DFT results

hydroxylated m-HfO$_2$ (001) surface, bridging OH density 7.6 nm⁻², following replacement of 5.7 OH nm⁻² by Cl, reaction OH(surface) + HCl(g) → Cl(surface) + H2O(g), A = 1.05 nm² per surface cell; r2SCAN+rVV10 (remark: not checked against measurements); mean ΔE$_{rxn}$ from zero up to this coverage 0.08 eV; ΔE$_r$ averaged over the coverage interval starting at 3.8 nm⁻² and ending at this coverage 0.20 eV